Simulation summary

Cu$_2$In$_3$Al intermetallic [No. 129] / r2SCAN / rms Fermi velocity 11.39 10⁵ m/s / Drude plasma frequency for E ∥ a 7.60 eV / ħω_p,b 7.60 eV / plasma frequency ω$_p$ along c 6.83 eV
calcium tin bromide (Ca$_5$SnBr$_4$) [No. 87] / r2SCAN / rms Fermi velocity 4.64 10⁵ m/s / Drude plasma frequency for E ∥ a 2.82 eV / ħω_p,b 2.82 eV / plasma frequency ω$_p$ along c 3.36 eV
copper telluride (Cu$_2$Te) [No. 12] / r2SCAN / rms Fermi velocity 5.77 10⁵ m/s / Drude plasma frequency for E ∥ a 3.13 eV / ħω_p,b 4.21 eV / plasma frequency ω$_p$ along c 1.68 eV
Mg$_2$Ag$_3$In intermetallic [No. 164] / r2SCAN / rms Fermi velocity 12.66 10⁵ m/s / Drude plasma frequency for E ∥ a 7.35 eV / ħω_p,b 7.35 eV / plasma frequency ω$_p$ along c 6.72 eV
AuBe2 [P63/mmc] / r2SCAN / rms Fermi velocity 4.84 10⁵ m/s / Drude plasma frequency for E ∥ a 3.42 eV / ħω_p,b 3.42 eV / plasma frequency ω$_p$ along c 3.71 eV
barium magnesium tantalum oxide (Ba$_2$MgTaO$_6$) [No. 225] / r2SCAN / rms Fermi velocity 1.91 10⁵ m/s
Y3As2Se [Immm] / r2SCAN / rms Fermi velocity 7.90 10⁵ m/s / Drude plasma frequency for E ∥ a 3.79 eV / ħω_p,b 4.41 eV / plasma frequency ω$_p$ along c 4.19 eV
Tl4Pb2Bi [Immm] / r2SCAN / rms Fermi velocity 9.75 10⁵ m/s / Drude plasma frequency for E ∥ a 6.67 eV / ħω_p,b 6.12 eV / plasma frequency ω$_p$ along c 6.21 eV
YAl [Cmcm] / r2SCAN / rms Fermi velocity 4.75 10⁵ m/s / Drude plasma frequency for E ∥ a 4.73 eV / ħω_p,b 2.92 eV / plasma frequency ω$_p$ along c 3.73 eV
indium tin oxide (In$_3$SnO$_6$) [No. 148] / r2SCAN / rms Fermi velocity 8.89 10⁵ m/s / Drude plasma frequency for E ∥ a 3.62 eV / ħω_p,b 3.62 eV / plasma frequency ω$_p$ along c 3.51 eV
tungsten rhenium carbide (W$_4$Re$_2$C$_5$) [No. 160] / r2SCAN / rms Fermi velocity 4.29 10⁵ m/s / Drude plasma frequency for E ∥ a 3.59 eV / ħω_p,b 3.59 eV / plasma frequency ω$_p$ along c 3.18 eV
Ca2TiNbO6 [P21/c] / r2SCAN / rms Fermi velocity 4.09 10⁵ m/s / Drude plasma frequency for E ∥ a 3.07 eV / ħω_p,b 3.30 eV / plasma frequency ω$_p$ along c 3.13 eV
CaGe2 [P-3m1] / r2SCAN / rms Fermi velocity 4.73 10⁵ m/s / Drude plasma frequency for E ∥ a 1.92 eV / ħω_p,b 1.92 eV / plasma frequency ω$_p$ along c 1.32 eV
Pt$_2$Ga$_2$Al intermetallic [No. 164] / r2SCAN / rms Fermi velocity 10.48 10⁵ m/s / Drude plasma frequency for E ∥ a 5.98 eV / ħω_p,b 5.98 eV / plasma frequency ω$_p$ along c 4.72 eV
tantalum niobium nitride (TaNbN$_2$) [No. 187] / r2SCAN / rms Fermi velocity 3.63 10⁵ m/s / Drude plasma frequency for E ∥ a 1.18 eV / ħω_p,b 1.18 eV / plasma frequency ω$_p$ along c 0.89 eV
Cu$_3$Zn$_3$In intermetallic [No. 107] / r2SCAN / rms Fermi velocity 13.60 10⁵ m/s
Sc2NiS [Cmcm] / r2SCAN / rms Fermi velocity 3.05 10⁵ m/s / Drude plasma frequency for E ∥ a 3.73 eV / ħω_p,b 1.54 eV / plasma frequency ω$_p$ along c 4.01 eV
magnesium copper phosphide (MgCu$_4$P$_2$) [No. 136] / r2SCAN / rms Fermi velocity 5.85 10⁵ m/s / Drude plasma frequency for E ∥ a 2.59 eV / ħω_p,b 2.59 eV / plasma frequency ω$_p$ along c 3.98 eV
cesium niobium oxide (CsNb$_2$O$_6$) [No. 227] / r2SCAN / rms Fermi velocity 1.45 10⁵ m/s / Drude plasma frequency for E ∥ a 1.31 eV / ħω_p,b 1.31 eV / plasma frequency ω$_p$ along c 1.31 eV
copper gold germanide (Cu$_4$Au$_7$Ge) [No. 123] / r2SCAN / rms Fermi velocity 9.68 10⁵ m/s / Drude plasma frequency for E ∥ a 6.92 eV / ħω_p,b 6.92 eV / plasma frequency ω$_p$ along c 6.56 eV
SnSb4As3 [R3m] / r2SCAN / rms Fermi velocity 6.64 10⁵ m/s
rubidium nickel phosphide (RbNi$_2$P$_2$) [No. 12] / r2SCAN / rms Fermi velocity 5.40 10⁵ m/s / Drude plasma frequency for E ∥ a 4.39 eV / ħω_p,b 3.41 eV / plasma frequency ω$_p$ along c 1.48 eV / intermediate-to-minimum plasma frequency ratio 5.4
rock-salt LuS / r2SCAN / rms Fermi velocity 9.84 10⁵ m/s / Drude plasma frequency for E ∥ a 7.37 eV / ħω_p,b 7.37 eV / plasma frequency ω$_p$ along c 7.37 eV
Cu4BeP2 [Ibam] / r2SCAN / rms Fermi velocity 3.87 10⁵ m/s / Drude plasma frequency for E ∥ a 2.09 eV / ħω_p,b 1.59 eV / plasma frequency ω$_p$ along c 2.31 eV
bismuth copper sulfide (BiCu$_3$S$_4$) [No. 31] / r2SCAN / rms Fermi velocity 2.13 10⁵ m/s / Drude plasma frequency for E ∥ a 1.90 eV / ħω_p,b 1.90 eV / plasma frequency ω$_p$ along c 2.55 eV
TaGe2 [P6222] / r2SCAN / rms Fermi velocity 4.74 10⁵ m/s / Drude plasma frequency for E ∥ a 3.82 eV / ħω_p,b 3.82 eV / plasma frequency ω$_p$ along c 3.88 eV
Ag3Zn5Al3 [P3m1] / r2SCAN / rms Fermi velocity 9.57 10⁵ m/s / Drude plasma frequency for E ∥ a 5.90 eV / ħω_p,b 5.90 eV / plasma frequency ω$_p$ along c 6.56 eV
Ti$_4$Ru$_3$ intermetallic [No. 139] / r2SCAN / rms Fermi velocity 4.27 10⁵ m/s / Drude plasma frequency for E ∥ a 4.40 eV / ħω_p,b 4.40 eV / plasma frequency ω$_p$ along c 2.78 eV
Pt$_2$Ag$_4$Zn intermetallic [No. 139] / r2SCAN / rms Fermi velocity 11.37 10⁵ m/s / Drude plasma frequency for E ∥ a 7.72 eV / ħω_p,b 7.72 eV / plasma frequency ω$_p$ along c 7.44 eV
tin antimonide (Sn$_5$Sb$_6$) [No. 65] / r2SCAN / rms Fermi velocity 11.50 10⁵ m/s / Drude plasma frequency for E ∥ a 7.15 eV / ħω_p,b 6.86 eV / plasma frequency ω$_p$ along c 9.17 eV
Ag$_5$Zn$_3$Al$_3$ intermetallic [No. 160] / r2SCAN / rms Fermi velocity 10.22 10⁵ m/s / Drude plasma frequency for E ∥ a 5.95 eV / ħω_p,b 5.95 eV / plasma frequency ω$_p$ along c 6.46 eV
hafnium tungsten carbide (HfWC$_2$) [No. 166] / r2SCAN / rms Fermi velocity 6.72 10⁵ m/s / Drude plasma frequency for E ∥ a 5.50 eV / ħω_p,b 5.50 eV / plasma frequency ω$_p$ along c 4.64 eV